Calculations on MgCrAu6 [No. 123] with r2SCAN yield a magnetization of 0.38 T and a spin polarization of the density of states at the Fermi level of 0.0 %.